Computed values

compound  symmetry  method  remark  top optical phonon [cm⁻¹]
ordered Ta₀.₆₂₅Nb₀.₃₇₅  Im3̄m  HSE06  without LO-TO splitting  203
Ta₄Ir₅Bi₅  I4̄  MACE-MPA-0+D3(BJ) (machine-learned potential)  without LO-TO splitting  133
LiNbIrGa  F4̄3m  PBEsol  without LO-TO splitting  437
NiCu₃Al₃  R3m  PET-OMat-S (machine-learned potential)  without LO-TO splitting  320